DFT results

We ran SevenNet-l3i5 (machine-learned potential) on HfTiZr4N2 (space group C2/m, #12) and found that its mixing energy relative to HfZr2N and TiZr2N in the Immm structure is 9.676 meV/atom.